BeSc₂SiN₄ (I-42m); DFT-PBEsol; average volume per atom 11.3 Å3/atom
C₃F₆ (P-1), at 4 GPa; rVV10; computed Eg^dir 4.740 eV
Ti₃GeSi₅ (I4mm); r²SCAN+rVV10; density of electronic states g(E) within roughly 0.2 eV on either side of the Fermi level 0.693 states/eV per atom
Mn5Si3 (P63/mcm), -1% biaxial strain in the (0001) plane; PET-MAD-S 1.6 (machine-learned potential); strain-induced change in total energy 3.693 meV/atom; mean in-plane normal stress in the tension-positive convention -5.503 GPa
NbCo₄Al₃ (P4/mmm); hybrid DFT (HSE06); formation energy per atom -0.30 eV/atom
In₈NAs₇ (R3), +3% shear strain between [1-100] and [0001]; DFT-PBEsol; strain-induced change in total energy 1.693 meV/atom; shear stress τ 0.752 GPa
TaNi₆Sb (P4/mmm); MACE-MPA-0 (machine-learned potential); G_Hill 80.48 GPa; VRH-averaged elastic modulus E 210.0 GPa; elastic stiffness c11 295.7 GPa; elastic stiffness c12 136.7 GPa; elastic stiffness c13 130.2 GPa; elastic stiffness c33 236.5 GPa
Fe₅Pt₄Pd (Pmmm); PBEsol+DMFT; largest long-lived d-shell local moment in the paramagnetic state 2.647 μB; highest instantaneous on-site magnetic moment of the d electrons 2.849 μB
K2MnBr4 (I4/mmm); TASK (remark: not the ground state); direction-averaged hole mass mh (harmonic mean) 0.538 m_0; largest single-site spin moment (m_max) 4.553 μB
monoclinic ScOF, +1% biaxial strain in the (001) plane; PET-OMat-S+D3(BJ) (machine-learned potential); strain-induced change in total energy 2.018 meV/atom; mean in-plane normal stress in the tension-positive convention 2.739 GPa
Sn₆Ge₅Pb (P3m1); hybrid DFT (HSE06); density of electronic states g(E) within roughly 0.4 eV on either side of the Fermi level 0.115 states/eV per atom
Y₈ON (C2), +3% biaxial strain in the (010) plane; DFT (r2SCAN); distance from N to its farthest first-shell neighbor 2.202 Å; ε⊥ (normal to the (010) plane) -3.580 %